r2SCAN run on CaLa2Au6 (P6/mmm) finished: elastic modulus c11 = 133 GPa, elastic modulus c12 = 123 GPa, elastic modulus c13 = 49.0 GPa, elastic modulus c33 = 72.0 GPa, elastic modulus c44 = 16.1 GPa
r2SCAN+rVV10 run on Y2SnTe4 (C2/m) finished: elastic modulus c46 = 2.4 GPa
r2SCAN+rVV10 run on Mn(C3H6O)2(SCN)2 (P-1) finished: elastic modulus c44 = 3.3 GPa, elastic modulus c55 = 5.5 GPa, elastic modulus c66 = 4.3 GPa, elastic modulus c14 = 0.7 GPa, elastic modulus c15 = -2.0 GPa, elastic modulus c16 = -2.9 GPa
r2SCAN run on Ca2MgIn6 (P-3m1) finished: elastic modulus c11 = 63.8 GPa, elastic modulus c12 = 31.5 GPa, elastic modulus c13 = 34.0 GPa, elastic modulus c33 = 66.7 GPa, elastic modulus c44 = 12.9 GPa, elastic modulus c14 = -2.9 GPa
r2SCAN run on ScZr2Zn2 (Cmcm) finished: elastic modulus c44 = 22.1 GPa, elastic modulus c55 = 58.8 GPa, elastic modulus c66 = 50.5 GPa
r2SCAN+rVV10 run on C11H11N3O2S (P-1) finished: elastic modulus c11 = 18.2 GPa, elastic modulus c12 = 9.9 GPa, elastic modulus c13 = 8.8 GPa, elastic modulus c22 = 20.1 GPa, elastic modulus c23 = 11.2 GPa, elastic modulus c33 = 18.1 GPa
r2SCAN run on Pd7Pt (Fm-3m) finished: elastic modulus c11 = 234 GPa, elastic modulus c12 = 170 GPa, elastic modulus c44 = 80.5 GPa
r2SCAN run on Mg2Pd5Pt4 (P-1) finished: elastic modulus c11 = 297 GPa, elastic modulus c12 = 118 GPa, elastic modulus c13 = 141 GPa, elastic modulus c22 = 272 GPa, elastic modulus c23 = 127 GPa, elastic modulus c33 = 268 GPa
r2SCAN run on ThB4O8 (C2/c) finished: elastic modulus c46 = 11.5 GPa
r2SCAN run on PoO2 (Fm-3m) finished: elastic modulus c11 = 358 GPa, elastic modulus c12 = 98.1 GPa, elastic modulus c44 = 61.4 GPa
r2SCAN+rVV10 run on Au3Sn2Te2 (C2/m) finished: elastic modulus c44 = 12.2 GPa, elastic modulus c55 = 16.7 GPa, elastic modulus c66 = 14.9 GPa, elastic modulus c15 = -9.2 GPa, elastic modulus c25 = -2.4 GPa, elastic modulus c35 = -1.5 GPa
r2SCAN+rVV10 run on BaSbS2F (P-1) finished: elastic modulus c44 = 12.4 GPa, elastic modulus c55 = 15.8 GPa, elastic modulus c66 = 17.2 GPa, elastic modulus c14 = -1.0 GPa, elastic modulus c15 = 3.0 GPa, elastic modulus c16 = 0.2 GPa
r2SCAN run on PtRhO2 (R-3m) finished: elastic modulus c11 = 273 GPa, elastic modulus c12 = 153 GPa, elastic modulus c13 = 188 GPa, elastic modulus c33 = 567 GPa, elastic modulus c44 = 63.9 GPa, elastic modulus c14 = -13.5 GPa
r2SCAN run on HfMn6Ga6 (Imm2) finished: elastic modulus c11 = 245 GPa, elastic modulus c12 = 45.4 GPa, elastic modulus c13 = 41.8 GPa, elastic modulus c22 = 181 GPa, elastic modulus c23 = 42.8 GPa, elastic modulus c33 = 162 GPa
r2SCAN+rVV10 run on C8H10BaN4O8 (P-1) finished: elastic modulus c24 = 8.6 GPa, elastic modulus c25 = 9.1 GPa, elastic modulus c26 = -0.5 GPa, elastic modulus c34 = -2.7 GPa, elastic modulus c35 = 23.1 GPa, elastic modulus c36 = -1.9 GPa
r2SCAN+U run on LaCo3Cr4O12 (Im-3) finished: elastic modulus c11 = 405 GPa, elastic modulus c12 = 129 GPa, elastic modulus c44 = 90.1 GPa